Simulation summary

Formula; Case; Functional; Result
the intermediate in the aqueous cleavage of the Si-H bond of SiH(SiH3)2-H (a cluster model of silicon) by water; "3 further explicit waters, in pure water, associative path; at this point: adduct"; B3LYP-D4/C-PCM; "Si–H(leaving group) distance 1.495 angstrom; interatomic distance between Si and O in the new bond 1.972 angstrom; new bond–leaving group bond angle 84 °"
prereaction complex for the ligand exchange AlH(CH₃)₂(g) + SiH₂I₂(g) → Al(CH₃)₂I(g) + SiH₃I(g); singlet state; ωB97X-D3(BJ); "d(Si–H) for the bond formed by the reaction 2.57 angstrom; Mayer bond index of the Si-H bond that the reaction creates 0.10"
transition structure for formation of SiHCl₃ and AlHCl₂ via gas-phase ligand exchange of SiH₂Cl₂ with AlCl₃; on the singlet potential energy surface; ωB97X-D3(BJ); "breaking Si–H bond length 1.95 angstrom; Si-H Mayer bond order (breaking bond) 0.29; breaking Al–Cl bond length 2.32 angstrom; Al-Cl Mayer bond order (breaking bond) 0.56; Si···Cl separation in the nascent bond 2.17 angstrom; Mayer bond order (MBO) of the Si–Cl bond being formed 0.84"
second intermediate in the aqueous oxidation of the Si-H bond of Si(OH)F2-H by peracetic acid; "3 further explicit waters, etchant at 1 mol/L, multistep oxidation; at this point: adduct"; B3LYP-D4/C-PCM; Si–H(leaving group) distance 1.471 angstrom
the transition state of the gas-phase reaction MoH2Cp2 + cyclo[OSiH2OSiH2OSiH2] → MoH(OSiH2OSiH2OSiH3)Cp2; "singlet path; second reactant: a molecular model of a siloxane ring of three Si; surface modeled: silica"; ωB97X-D3(BJ); "Si···H separation in the nascent bond 1.59 angstrom; Mayer bond order (MBO) of the Si–H bond being formed 0.69"
transition state for formation of CH₃N(CH₃)SiH₂SiCl₃ and H₂ from SiH₃N(CH₃)₂ and SiHCl₃ by homogeneous vapor-phase silylation; on the singlet potential energy surface; ωB97X-D3(BJ); "Si-H distance (shorter breaking bond) 1.70 Å; Si-H Mayer bond order (shorter breaking bond) 0.47; Si-H distance (longer breaking bond) 1.85 Å; Si-H Mayer bond order (longer breaking bond) 0.33; forming Si–Si bond length 2.54 angstrom; Si-Si Mayer bond order (forming bond) 0.61"
second intermediate in the aqueous cleavage of the Si-H bond of Si(SiH3)(SnH3)(OH)-H (a cluster model of SiGeSn) by OH⁻; "3 further explicit waters, etchant at 1 mol/L, associative path; at this point: with the bond broken and a new group on the center"; B3LYP-D4/C-PCM; Si–H(leaving group) distance 3.498 angstrom
intermediate in the gas-phase oxidative addition of SiH₄ to RhCl(CO)₂ to give RhH(SiH₃)Cl(CO)₂; spin singlet, original and newly formed bonds coexisting; ωB97X-D3(BJ); "Si–H distance (bond broken in the reaction) 1.78 angstrom; Mayer bond index of the Si-H bond that the reaction cleaves 0.38; d(Rh–Si) for the bond formed by the reaction 2.37 angstrom; Mayer bond index of the Rh-Si bond that the reaction creates 0.71; d(Rh–H) for the bond formed by the reaction 1.62 angstrom; Mayer bond index of the Rh-H bond that the reaction creates 0.55"